Relaxed structures from a DFT study of these cases:
- cleavage on the (11-20) plane of TiB2 (P6/mmm); AlB2-type structure
- the (11-20) surface of TiB2 (P6/mmm); AlB2-type structure, cut between atomic planes 1.51 Å apart, with Ti and B outermost on both sides

They can include metastable forms, forms that only their symmetry keeps from distorting, and reference structures, such as a clean host or a free molecule. Many lattices were held, and may come from another functional. Learned potentials proposed many of the starting structures, and made any amorphous part.

A slab (22 B and 11 Ti atoms), relaxed in r2SCAN with the first 9 atoms held:
33
Lattice="3.2229 0 0 0 5.2387 0 0 0 27.6" pbc="T T F"
Ti 0 0.001 12.299
B 1.611 1.747 12.299
B 1.611 3.493 12.299
B 1.611 0.874 13.811
Ti 0 2.62 13.811
B 1.611 4.366 13.811
Ti 0 0.001 15.324
B 1.611 1.747 15.324
B 1.611 3.493 15.324
Ti 0 0.001 6.236
B 1.611 1.78 6.279
B 1.611 3.46 6.279
B 1.611 0.869 7.736
Ti 0 2.62 7.735
B 1.611 4.371 7.736
Ti 0 0.001 9.278
B 1.611 1.744 9.268
B 1.611 3.496 9.268
B 1.611 0.875 10.783
Ti 0 2.62 10.802
B 1.611 4.365 10.783
B 1.611 0.875 16.84
Ti 0 2.62 16.82
B 1.611 4.365 16.84
Ti 0 0.001 18.345
B 1.611 1.744 18.354
B 1.611 3.496 18.354
B 1.611 0.869 19.887
Ti 0 2.62 19.888
B 1.611 4.371 19.887
B 1.611 1.78 21.344
B 1.611 3.46 21.344
Ti 0 0.001 21.386
